Computed values

When I adsorbed on the Si-terminated (112) surface of tetragonal MoSi2 with 12.1 preadsorbed O atoms per nm² (1.24 nm² cell) is calculated with rev-vdW-DF2 (remark: the surface itself rearranges; the layer has a lower arrangement that the search missed; may include a further rebuilding of the surface), the d(I_ads–Si_surf), shortest is 2.49 Å. When atomic I adsorbed on Ni/Si-terminated NiSi(010) (axes b < a < c) is calculated with rev-vdW-DF2, the d(I_ads–Si_surf), shortest is 2.70 Å and the d(I_ads–Ni_surf), shortest is 2.78 Å.